First-principles data

Calculations on NH4KI2 (space group I41/amd) with DFT (r2SCAN) yield a volume of 23.2 Å³ per atom. With r2SCAN+rVV10, we obtain for NaCuNpTe3 (sodium copper neptunium telluride) (space group Cmcm) a hole mass (along a) of 0.71 m_e, a hole mass (along c) of 2.9 m_e and a hole mass (along b) of 8.9 m_e. Calculations on Cs2NpI2Br4 (space group I4/mmm) with r2SCAN+rVV10 yield a net moment of 0.33 μB per atom. Calculations on intermetallic Sr2Pt2Bi (space group C2/c) with r2SCAN+rVV10 yield a unscreened plasma energy of free electrons of 2.66 eV, a least unscreened plasma energy over polarisations of 2.04 eV, a lowest plasmon of 11.45 eV, a sunlight absorbed by an opaque piece of 52 %, a daylight through a 10 nm film of 31 % and a width of hyperbolic range of 0.00 eV. Calculations on C8H21Cl2NOPdS2 (space group P-1) with r2SCAN+rVV10 yield a field gradient Vzz (N) of -3.81 ×10²¹ V/m², a field gradient's asymmetry (N) of 0.66, a quadrupole coupling size (N) of 1.88 MHz, a highest NQR line (N) of 1.72 MHz, a field gradient Vzz (O) of -14.3 ×10²¹ V/m² and a field gradient's asymmetry (O) of 0.80. Calculations on Ruddlesden–Popper K2NiF4 with GW (G0W0@r2SCAN) yield a calculated band gap of 7.05 eV. With DFT (r2SCAN), we obtain for Sc6O5N (space group C2/m) an interband ε2 (3 eV) of 0.94 and an interband ε2 (5 eV) of 0.66. With r2SCAN+rVV10, we obtain for BaLaGaS4 (barium lanthanum gallium sulfide) (space group P21/m) an electron mass (at 7° from [10−1]) of 0.55 m_e, an electron mass (along b) of 0.68 m_e and an electron mass (at 22° from [101]) of 0.94 m_e. Calculations on Bi2GeTe4 (space group R-3m) with r2SCAN+rVV10 yield an electrons per atom (filled shells, Te 5s) of 1.8, a band centre from the valence band top (filled shells, Te 5s) of -10.92 eV, an electrons per atom (filled shells, Te 5p) of 4.3 and a band centre from the valence band top (filled shells, Te 5p) of -2.42 eV. Calculations on Zn2ZrF8 (zinc zirconium fluoride) (space group C2/m) with DFT (r2SCAN) yield a volume of 12.7 Å³ per atom. Calculations on alpha-In(IO3)3 with DFT (r2SCAN) yield a quadrupole coupling size (I) of 922 MHz and a highest NQR line (I) of 273 MHz. With DFT (r2SCAN), we obtain for intermetallic CaPdIn (space group P-62m) a field gradient Vzz (Ca) of -0.73 ×10²¹ V/m², a field gradient's asymmetry (Ca) of 0.49, a quadrupole coupling size (Ca) of 0.716 MHz, a highest NQR line (Ca) of 0.150 MHz, a field gradient Vzz (In) of -2.02 ×10²¹ V/m² and a field gradient's asymmetry (In) of 0.19. With DFT (r2SCAN), we obtain for Li3Sr2TaN4 (lithium strontium tantalum nitride) (space group Pnnm) a gap slope with pressure of -2.9 meV/GPa, a calculated gap slope with log volume of 0.27 eV, a calculated least direct gap slope with log volume of 0.26 eV and a hydrostatic bulk modulus of 92.7 GPa. Calculations on BiZnO2F (space group P4mm) with DFT (r2SCAN) yield a nearest neighbours (Zn–F) of 1.94 Å, a nearest neighbours (Zn–O) of 2.04 Å and a nearest neighbours (Bi–O) of 2.23 Å. With DFT (r2SCAN), we obtain for intermetallic Sc4RuRh2Sn (space group R-3m) a plasma frequency of 4.10 eV, a rms Fermi velocity of 5.57 ×10⁵ m/s, a resistivity times mean free path of 17.0 ×10⁻¹⁶ Ω m², a lowest plasma frequency of 3.85 eV, a highest plasma frequency of 4.22 eV and a resistivity times mean free path along best axis of 16.2 ×10⁻¹⁶ Ω m². Calculations on Ba2PtZn6Al (space group R-3m) with DFT (r2SCAN) yield a mean Bader charge (Ba) of 1.22 e, a mean Bader charge (Pt) of -1.36 e, a mean Bader charge (Zn) of -0.25 e and a mean Bader charge (Al) of 0.44 e.